Simulation summary

formula  symmetry  method  remark  enthalpy of mixing ΔH$_{mix}$ from the F$\bar{4}$3m end members NaCaTlSn and LiCaTlSn [meV per atom]
tetragonal NaLiCa$_2$Tl$_2$Sn$_2$  P$\bar{4}$m2, #115  r²SCAN  -  0.422
cubic NaLi$_3$Ca$_4$Tl$_4$Sn$_4$  P$\bar{4}$3m, #215  sX-LDA  doubtful: it includes the strain energy of another functional's geometry  0.232
cubic Na$_3$LiCa$_4$Tl$_4$Sn$_4$  P$\bar{4}$3m, #215  sX-LDA  doubtful: it includes the strain energy of another functional's geometry  -16.67